Q: What does RPBE+D3 give for wurtzite cadmium telluride?
A: The lowest optical-branch frequency at the BZ center (negative for an imaginary mode) is 13.86 cm-1.

Task: estimate the GGA-PBEsol result for orthorhombic YAl<sub>2</sub>N<sub>3</sub> (Immm, no. 71).
Answer: lowest optical-branch frequency at the BZ center (negative for an imaginary mode) -210.1 cm-1, average high-frequency dielectric constant 7.269 and n<sub>avg</sub> (long-wavelength limit, mean over directions) 2.696

Task: estimate the PBE+D3(BJ) result for Sb2STe2 (R3m).
Answer: lowest optical-branch frequency at the BZ center (negative for an imaginary mode) 51.95 cm-1

Q: What does LAK give for a sheet of GeS (remark: doubtful: it relaxed to a cell whose proportions differ from the given one's by over 8%)?
A: The lowest optical-branch frequency at the BZ center (negative for an imaginary mode) is 97.21 cm-1.

Task: estimate the vdW-DF-cx result for trigonal yttrium monobromide (P-3m1, no. 164).
Answer: lowest optical-branch frequency at the BZ center (negative for an imaginary mode) 38.25 cm-1

Task: estimate the Stillinger-Weber (force field) result for trigonal ordered Cd<sub>0.5</sub>Zn<sub>0.5</sub>S<sub>0.75</sub>Se<sub>0.25</sub> (P3m1, no. 156) (under biaxial strain of +3% in the (0001) plane).
Answer: lowest optical-branch frequency at the BZ center (negative for an imaginary mode) 62.38 cm-1

Task: estimate the MACE-MPA-0 (machine-learned potential) result for tetragonal In<sub>3</sub>O<sub>4</sub>Cl (P4/mmm, no. 123).
Answer: lowest optical-branch frequency at the BZ center (negative for an imaginary mode) -92.85 cm-1

Q: What does GGA-PBEsol give for CsK (Pm-3m) (-2% biaxial strain in the (001) plane) (remark: doubtful: the differences between the cells may be largely numerical noise or rounding)?
A: The lowest optical-branch frequency at the BZ center (negative for an imaginary mode) is 53.41 cm-1.

Q: What does SevenNet-0 (machine-learned potential) give for tetragonal ordered Mg<sub>0.5</sub>Zn<sub>0.5</sub>O (P-4m2, no. 115)?
A: The lowest optical-branch frequency at the BZ center (negative for an imaginary mode) is 181.0 cm-1.

Q: What does GGA-PBEsol give for ZrTi3O8 (P2)?
A: The lowest optical-branch frequency at the BZ center (negative for an imaginary mode) is 121.4 cm-1.

Task: estimate the MACE-MPA-0 (machine-learned potential) result for hexagonal LaPt<sub>2</sub>Zn (P6<sub>3</sub>/mmc, no. 194).
Answer: lowest optical-branch frequency at the BZ center (negative for an imaginary mode) 27.03 cm-1

Q: What does GFN1-xTB (tight binding) give for tetragonal ordered Ge<sub>0.25</sub>Si<sub>0.75</sub> (P-4m2, no. 115) (under biaxial strain of +2% in the (100) plane)?
A: The lowest optical-branch frequency at the BZ center (negative for an imaginary mode) is 106.3 cm-1.

Task: estimate the PET-OMAD-S+D3(BJ) (machine-learned potential) result for BaAlSiH (P3m1).
Answer: lowest optical-branch frequency at the BZ center (negative for an imaginary mode) 152.9 cm-1

Q: What does SevenNet-0+D3(BJ) (machine-learned potential) give for rhombohedral ordered NaTa<sub>0.5</sub>Nb<sub>0.5</sub>O<sub>3</sub> (R3, no. 146) (under biaxial strain of -1.5% in the (0001) plane)?
A: The lowest optical-branch frequency at the BZ center (negative for an imaginary mode) is 87.96 cm-1.

Task: estimate the SevenNet-0 (machine-learned potential) result for InFeO3 (R-3).
Answer: lowest optical-branch frequency at the BZ center (negative for an imaginary mode) 124.8 cm-1

Task: estimate the GGA-PBEsol result for tetragonal VTaO<sub>4</sub> (P-4m2, no. 115).
Answer: lowest optical-branch frequency at the BZ center (negative for an imaginary mode) -119.2 cm-1

Task: estimate the GGA-PBE result for tetragonal CoNiSi<sub>4</sub> (P4/mmm, no. 123).
Answer: lowest optical-branch frequency at the BZ center (negative for an imaginary mode) 172.1 cm-1

Q: What does GGA-PBEsol give for AgAlAs2P2 (C2) (at 0.5 GPa)?
A: The lowest optical-branch frequency at the BZ center (negative for an imaginary mode) is 41.55 cm-1.

Task: estimate the MACE-MPA-0 (machine-learned potential) result for orthorhombic In<sub>3</sub>AsSb<sub>2</sub> (Imm2, no. 44).
Answer: lowest optical-branch frequency at the BZ center (negative for an imaginary mode) 45.85 cm-1

Task: estimate the PET-OMAD-S (machine-learned potential) result for cubic ordered K<sub>0.5</sub>Na<sub>0.5</sub>ZnF<sub>3</sub> (Fm-3m, no. 225) (P = 3 GPa).
Answer: lowest optical-branch frequency at the BZ center (negative for an imaginary mode) -114.8 cm-1

Q: What does GGA-PBEsol give for hexagonal HfNbN<sub>2</sub> (P-6m2, no. 187) (+2% [11-20] uniaxial strain, lateral dimensions fixed)?
A: The lowest optical-branch frequency at the BZ center (negative for an imaginary mode) is 130.1 cm-1.

Task: estimate the GGA-PBEsol result for NbMnC (Pnc2).
Answer: lowest optical-branch frequency at the BZ center (negative for an imaginary mode) 97.92 cm-1

Q: What does PET-OMAD-S (machine-learned potential) give for tetragonal WSO<sub>6</sub> (P4/mmm, no. 123)?
A: The lowest optical-branch frequency at the BZ center (negative for an imaginary mode) is -710.5 cm-1.

Task: estimate the GGA-PBE result for tetragonal Sc<sub>2</sub>O<sub>2</sub>Te (I4/mmm, no. 139).
Answer: lowest optical-branch frequency at the BZ center (negative for an imaginary mode) 48.82 cm-1

Q: What does GGA-PBEsol give for orthorhombic ordered Si<sub>0.5</sub>Sn<sub>0.5</sub> (Pmma, no. 51) (under biaxial strain of -2.4% in the (001) plane, other dimensions fixed) (remark: doubtful)?
A: The lowest optical-branch frequency at the BZ center (negative for an imaginary mode) is -32.77 cm-1.

Task: estimate the PET-MAD-S 1.6 (machine-learned potential) result for rhombohedral CuScTe<sub>2</sub> (R-3m, no. 166).
Answer: lowest optical-branch frequency at the BZ center (negative for an imaginary mode) -57.20 cm-1

Task: estimate the GFN1-xTB (tight binding) result for tetragonal ordered Ge<sub>0.75</sub>Si<sub>0.25</sub> (P-4m2, no. 115) (under biaxial strain of -2% in the (100) plane).
Answer: lowest optical-branch frequency at the BZ center (negative for an imaginary mode) 63.22 cm-1

Q: What does r2SCAN meta-GGA give for orthorhombic Zr<sub>2</sub>TiSiO<sub>8</sub> (Cmmm, no. 65)?
A: The lowest optical-branch frequency at the BZ center (negative for an imaginary mode) is -151.9 cm-1.

Task: estimate the PET-OMAD-S (machine-learned potential) result for NaCuCl2 (Amm2).
Answer: lowest optical-branch frequency at the BZ center (negative for an imaginary mode) -91.71 cm-1

Q: What does rVV10 give for CrNbS4 (P-6m2) (remark: doubtful)?
A: The lowest optical-branch frequency at the BZ center (negative for an imaginary mode) is 25.34 cm-1.

Task: estimate the MACE-MPA-0 (machine-learned potential) result for a sheet of PtSe2.
Answer: lowest optical-branch frequency at the BZ center (negative for an imaginary mode) 167.2 cm-1

Q: What does GGA-PBE give for tetragonal AgAuO (P4/mmm, no. 123)?
A: The lowest optical-branch frequency at the BZ center (negative for an imaginary mode) is -29.67 cm-1.